GGA-PBEsol run on PtPd2W (I4/mmm) finished: formation enthalpy = -0.16 eV per atom
r2SCAN+rVV10 run on VCaI4 (P2/m) (remark: doubtful: it includes the strain energy of another functional's geometry) finished: formation enthalpy = -1.58 eV per atom
r2SCAN+rVV10 run on PbSn2S3 (I4/mmm) finished: formation enthalpy = -0.57 eV per atom
PET-OMat-S (machine-learned potential) run on CoNb7 (Im-3m) finished: formation enthalpy = 0.00 eV per atom
SevenNet-0 (machine-learned potential) run on CoMnTi6 (I4/mmm) finished: formation enthalpy = -0.21 eV per atom
HSE run on AgPd2Mg (F-43m) finished: formation enthalpy = -0.47 eV per atom
HSE run on Hg2C (Fm-3m) finished: formation enthalpy = 1.66 eV per atom
rev-vdW-DF2 run on hafnium diselenide (R-3m) finished: formation enthalpy = -1.34 eV per atom
MACE-MPA-0 (machine-learned potential) run on PdTlCsSe2 (Imm2) finished: formation enthalpy = -0.65 eV per atom
r²SCAN run on CdRbCl2Br (P4/mmm) finished: formation enthalpy = -1.66 eV per atom
optPBE-vdW run on AlTiN2 (R-3m) finished: formation enthalpy = -1.52 eV per atom
SevenNet-0 (machine-learned potential) run on ScNbO4 (I41/a) finished: formation enthalpy = -3.00 eV per atom
HSE run on Ca2Sr2Sb2Te (I4/mmm) finished: formation enthalpy = -1.07 eV per atom
r²SCAN run on Zn5Ni4 (I4/mmm) finished: formation enthalpy = -0.16 eV per atom
r²SCAN run on V2Si (I4/mmm) finished: formation enthalpy = -0.46 eV per atom
rVV10 run on Rb2SiSb2 (Ibam) (remark: doubtful: it includes the strain energy of another functional's geometry) finished: formation enthalpy = -0.29 eV per atom
r2SCAN+D3(BJ)-ATM run on C10H12As2O4 (P-1) finished: formation enthalpy = -0.26 eV per atom
MACE-MPA-0 (machine-learned potential) run on InGdS2 (R-3m) finished: formation enthalpy = -1.40 eV per atom
MS2 run on NbTiLaO6 (P-31c) (remark: doubtful: it includes the strain energy of another functional's geometry) finished: formation enthalpy = -3.18 eV per atom
AM05 run on PbCd3Se3Te (Pmm2) (remark: doubtful: it includes the strain energy of another functional's geometry) finished: formation enthalpy = -0.46 eV per atom
SevenNet-l3i5 (machine-learned potential) run on CuNi4Sr2Sb3 (P-4m2) finished: formation enthalpy = -0.45 eV per atom
MACE-MPA-0 (machine-learned potential) run on TaMoCo5Pt (P4/mmm) finished: formation enthalpy = -0.18 eV per atom
SevenNet-l3i5 (machine-learned potential) run on Al3Ga2NP4 (R3m) finished: formation enthalpy = -0.52 eV per atom
r2SCAN+rVV10 run on Mo2TiS2Se4 (P-3m1) finished: formation enthalpy = -0.86 eV per atom
PET-OMat-S (machine-learned potential) run on TiGa2InP4 (P-42m) finished: formation enthalpy = -0.33 eV per atom
SevenNet-l3i5 (machine-learned potential) run on AuNi3Hf4 (Pm) finished: formation enthalpy = -0.49 eV per atom
PET-OMat-S (machine-learned potential) run on IrTi5 (P4/mmm) finished: formation enthalpy = -0.31 eV per atom
GGA-PBEsol run on ScNbCoSi2 (C2/m) finished: formation enthalpy = -0.82 eV per atom
PET-MAD-S 1.6 (machine-learned potential) run on CdCaBaAs2 (Cmc2_1) finished: formation enthalpy = -1.19 eV per atom
MACE-MPA-0 (machine-learned potential) run on CuIrFe4Ge2 (P-4m2) finished: formation enthalpy = 0.00 eV per atom
mBEEF run on CoMoSi (Pnma) (remark: doubtful: it includes the strain energy of another functional's geometry) finished: formation enthalpy = -0.42 eV per atom
GGA-PBEsol run on CdLi2SiS2Se2 (Cc) finished: formation enthalpy = -0.88 eV per atom